Computed values

cubic Rh in No. 225, silicon diffusion by exchange with a vacancy, on Rh's site, paired with a vacancy of Rh / PBEsol on r²SCAN geometries (remark: not checked against measurements) / migration barrier (in all three dimensions): 1.37 eV / top of the highest hop in which the guest moves (above the lowest guest-vacancy pair): 0.50 eV / solute-vacancy binding energy (positive if they attract): 0.19 eV
In-Ga-Zn oxide (amorphous, 10:1:1 metal atomic ratio), In atom (bonded to 5 O; to 6 O without the defect; 2.63 Å from the defect) at an O vacancy (charge +2; the missing O was bonded to 3 In and 1 Zn; nearest metals In at 2.5 Å, In at 2.5 Å, In at 2.6 Å, Zn at 2.7 Å and In at 3.3 Å) / r²SCAN (remark: not checked against measurements; a learned potential made the glass; without the cell's charged background, about 0.2 eV higher per unit of positive charge; with the core hole its sign may differ) / initial-state In 1s binding-energy shift (relative to its element's mean in the defect-free film): -0.34 eV / initial-state In 1s binding-energy shift (relative to the same atom without the defect): 0.04 eV
loss of one Cl atom from adsorbed BHCl to the Co(0001) surface, leaving BH* and Cl* / harmonic transition-state theory on rev-vdW-DF2 (remark: this method missed its lab check on barriers) / log10 of the forward rate constant in s⁻¹ (200 °C): 7.6 / log10 of the forward rate constant in s⁻¹ (300 °C): 8.4 / log10 of the forward rate constant in s⁻¹ (400 °C): 9.0 / log10 of the backward rate constant in s⁻¹ (300 °C, per site at unit coverages): 6.4
reaction Mo((CH3)3CN)2(N(CH3)2)* → Mo((CH3)3CN)2* + N(CH3)2* on Mo/N-terminated β-Mo2N(001) / RPBE//rev-vdW-DF2 (remark: the program warned about an electronic state) / activation barrier from the adsorbed reactant: 0.59 eV
second transition state in the aqueous cleavage of the Si-O bond of Si-OH at a corner of the cage Si4O6, whose other corners bear H (a cluster model of SiO2) by HF2⁻, 3 further explicit waters, etchant at 1 mol/L, associative path; at this point: Si-O forms and H transfer / B3LYP-D4/C-PCM / Si-O distance (bond to the leaving group): 1.719 Å / magnitude of the imaginary frequency: 109 cm-1 / Si-O distance (forming bond): 2.777 Å / angle between the forming bond and the bond to the leaving group: 80 degrees
O vacancy at the 180° domain boundary on the (010) plane in polar Pca2₁ ZrO2, with the tetragonal pattern reversed and the polar layers in register, which is locally Pbca, charge 0, defect at (0.25, 0.25, 0.25) of the non-polar parent's cell, 4-fold O site, one defect per 54 Å² of wall / HSE06 on r²SCAN+rVV10 geometries (remark: not checked against measurements) / binding energy to the wall (positive if they attract): 0.020 eV / size of its energy difference between the two domains: 0.001 eV
EI fragmentation pathway MnO + e⁻ → Mn⁺ + O + 2e⁻ (gas phase) / ωB97M-V//ωB97X-D3(BJ) (remark: not checked against measurements) / thermochemical threshold energy at 0 K: 11.06 eV
zinc-blende SiC (3C, F-43m) containing 7.6×10²⁰ Sn atoms/cm³ in place of 1.56% of the Si atoms, periodic array of neutral dopants, at the undoped r2SCAN lattice, no spin-orbit coupling / r²SCAN (remark: the same calculation in HSE06 missed its lab check) / computed change in the band gap on doping (between the host-like band edges): -0.005 eV
Si(111), with one Cl on each top Si atom, after adsorbing 10.4 Cl per nm², reaction 1/2 Cl2(g) → Cl(surface), 1.15 nm² cell / RPA@PBEsol//r²SCAN+rVV10 (remark: r2SCAN+rVV10 missed its lab check on metals; a rebuilt layer, which a real surface needn't reach) / mean reaction energy (from zero up to this coverage): -1.36 eV
cubic LiAg2Ge in No. 225 / r²SCAN + Boltzmann transport with electron-phonon scattering (remark: this method missed its lab check; the phonons aren't converged) / phonon-limited resistivity at 295 K: 13.3 μΩ cm / electron mean free path at 295 K, as ρλ over the phonon-limited resistivity: 8.86 nm
gaseous InCpMe2 / PBE0-D3(BJ) / shortest In-C distance (centre to ligand): 2.137 Å / longest In-C distance (centre to ligand): 3.315 Å / intrinsic atomic orbital charge on the central In: 1.00 e / Bader charge on the central In: 1.25 e
gas-phase ligand exchange Pt(MeCp)(CH3)3 + AlH3 → PtH(CH3)3 + AlH2(MeCp) / transition-state theory with Eckart tunneling on ωB97M-V//ωB97X-D3(BJ) (remark: not checked against measurements; the pair may be trapped as a complex) / log10 of the reaction probability per collision (100 °C, high-pressure limit): -10.0 / log10 of the reaction probability per collision (200 °C, high-pressure limit): -7.4 / log10 of the reaction probability per collision (300 °C, high-pressure limit): -6.3 / log10 of the reaction probability per collision (400 °C, high-pressure limit): -6.0
amorphous Ta2O5 with 4.7 OH per nm², reaction Ru(PhEt)(Et-chd) → RuC8H12* + C8H10* (Ru(PhEt)(Et-chd) = (1-ethyl-1,4-cyclohexadiene)(ethylbenzene)ruthenium), 1.27 nm² cell, gas at 10 Pa / transition-state theory on HSE06-D3(BJ)//r²SCAN+rVV10 (remark: r2SCAN+rVV10 missed its lab check on sticking probabilities; a lower path may exist; crowded by its periodic images; one patch of a glass that a learned potential made; the saddle may be that of another motion; the slab has a lower form; with estimated vibrations) / log10 of the rate constant of the reaction from the adsorbed state in s⁻¹ (250 °C): -7.0
amorphous In-Zn oxide (In:Zn = 1:3), H atom (neighbours Zn at 1.77 Å (which has 4 O), Zn at 1.90 Å (4 O), In at 2.10 Å (5 O); nearest O at 2.50 and 2.54 Å) at interstitial H (charge -1; as H on metal; nearest metals Zn at 1.8 Å, Zn at 1.9 Å, In at 2.1 Å, Zn at 2.9 Å and Zn at 3.0 Å) / r²SCAN (remark: such values missed their lab check, which had only other elements; a learned potential made the glass; usually not the lowest form at this charge; the sign means little, as η is near 1) / quadrupole coupling C_Q of ²H: 0.031 MHz / field-gradient asymmetry η: 0.92
NH2 on Ir(111) with 9.7 preadsorbed F atoms per nm², 1.03 nm² cell / optB88-vdW//rev-vdW-DF2 (remark: the same calculation in rev-vdW-DF2 missed its lab check on clean surfaces) / formation energy (against NH3(g) and H2(g)): -1.05 eV / change in adsorption energy from the clean surface (positive if weaker): -0.58 eV
a-InGaZnO4 cooled at a rate of 270 × 10¹² K/s, In atom (bonded to 5 O at 2.02 to 2.23 Å), defect-free, quenched sample 6 / HSE06 on r²SCAN geometries (remark: such values missed their lab check, which had only other elements; a learned potential made the glass) / quadrupole coupling C_Q of ¹¹⁵In: -301 MHz